{"formula": "orthorhombic Sc₃IrSi₃(001) surface", "sg": "Pnma, no. 62", "xc": "r²SCAN", "vacuum work function [eV]": 3.48}
{"formula": "rhombohedral InTiN₂(11-20) surface", "sg": "R-3m, no. 166", "xc": "GGA-PBEsol", "vacuum work function [eV]": 3.49}
{"formula": "hexagonal ZrFe₆Ge₆(11-20) surface", "sg": "P6/mmm, no. 191", "xc": "r²SCAN", "vacuum work function [eV]": 4.09}
{"formula": "hexagonal Fe₃GaSi₂(10-10) surface", "sg": "P6/mmm, no. 191", "xc": "r²SCAN", "vacuum work function [eV]": 4.44}
{"formula": "orthorhombic TlEr₃Te₂(010) surface", "sg": "Immm, no. 71", "xc": "r2SCAN+rVV10", "vacuum work function [eV]": 3.56}
{"formula": "L21 Cu₂MnAl(110) surface", "xc": "r²SCAN", "vacuum work function [eV]": 4.53}
{"formula": "PrZnGa3", "sg": "I4mm", "case": "(100) surface", "xc": "r²SCAN", "vacuum work function [eV]": 4.00}
{"formula": "hexagonal Hf₂TaMn₃(11-20) surface", "sg": "P6₃/mmc, no. 194", "xc": "r²SCAN", "vacuum work function [eV]": 4.03}
{"formula": "monoclinic Ag₅Au₄Zn₂(100) surface", "sg": "P2/m, no. 10", "xc": "r²SCAN", "vacuum work function [eV]": 4.45}
{"formula": "hexagonal Zr₅GaSn₃(10-10) surface", "sg": "P6₃/mcm, no. 193", "xc": "r²SCAN", "vacuum work function [eV]": 4.34}
{"formula": "TiMoN2", "sg": "P63/mmc", "case": "(10-10) surface", "xc": "r²SCAN", "vacuum work function [eV]": 4.43}
{"formula": "EuGe2-type calcium disilicide(10-11) surface", "sg": "P-3m1, no. 164", "xc": "r2SCAN+rVV10", "vacuum work function [eV]": 3.64}
{"formula": "Ti3NbO8", "sg": "P2/m", "case": "(10-2) surface", "xc": "r2SCAN+rVV10", "vacuum work function [eV]": 4.79}
{"formula": "tetragonal Sc₄Zn(103) surface", "sg": "I4/mmm, no. 139", "xc": "r²SCAN", "vacuum work function [eV]": 3.62}
{"formula": "tetragonal OsAl₃(111) surface", "sg": "P4₂/mnm, no. 136", "xc": "r²SCAN", "vacuum work function [eV]": 4.33}
{"formula": "rhombohedral Mn₂Pd₄AlSn(01-18) surface", "sg": "R-3m, no. 166", "xc": "r²SCAN", "vacuum work function [eV]": 4.49}
{"formula": "tetragonal BaPd₂Sb₂(111) surface", "sg": "P4/nmm, no. 129", "xc": "r²SCAN", "vacuum work function [eV]": 3.76}
{"formula": "MnP-type PtGe", "sg": "Pnma", "case": "(101) surface", "xc": "r²SCAN", "vacuum work function [eV]": 5.02}
{"formula": "orthorhombic Ti₃Zn₂Al₂(010) surface", "sg": "Cmmm, no. 65", "xc": "r²SCAN", "vacuum work function [eV]": 4.60}
{"formula": "CaGaN", "sg": "P4/nmm", "case": "(110) surface", "xc": "r²SCAN", "vacuum work function [eV]": 3.35}
{"formula": "rhombohedral Li₅MgIn₂(01-18) surface", "sg": "R-3m, no. 166", "xc": "r²SCAN", "vacuum work function [eV]": 3.64}
{"formula": "tetragonal MnNi₅As(001) surface", "sg": "P4/mmm, no. 123", "xc": "r²SCAN", "vacuum work function [eV]": 5.07}
{"formula": "ZrTi2N4", "sg": "Cmcm", "case": "(011) surface", "xc": "r²SCAN", "vacuum work function [eV]": 5.69}
{"formula": "hexagonal SrTl₂(10-12) surface", "sg": "P6₃/mmc, no. 194", "xc": "r2SCAN+rVV10", "vacuum work function [eV]": 3.11}
{"formula": "orthorhombic Au₂ZnAl₂(101) surface", "sg": "Pmmn, no. 59", "xc": "r²SCAN", "vacuum work function [eV]": 4.51}
{"formula": "A15 V3Pt", "sg": "Pm-3n", "case": "(110) surface", "xc": "r²SCAN", "vacuum work function [eV]": 3.98}
{"formula": "orthorhombic NdRu₂B₂(110) surface", "sg": "Fddd, no. 70", "xc": "r²SCAN", "vacuum work function [eV]": 4.39}
{"formula": "zirconium carbosulfide MAX phase(10-10) surface", "sg": "P6₃/mmc, no. 194", "xc": "r²SCAN", "vacuum work function [eV]": 3.37}
{"formula": "Ti4N", "sg": "Cmmm", "case": "(010) surface", "xc": "r²SCAN", "vacuum work function [eV]": 3.87}
{"formula": "cubic Ca₈N₅(100) surface", "sg": "F-43m, no. 216", "xc": "r²SCAN", "vacuum work function [eV]": 2.57}
{"formula": "ThCr2Si2-type ScCo₂Si₂(103) surface", "case": "no spin", "xc": "r²SCAN", "vacuum work function [eV]": 4.46}
{"formula": "hexagonal Cu₃In(11-20) surface", "sg": "P6₃/mmc, no. 194", "xc": "r²SCAN", "vacuum work function [eV]": 4.33}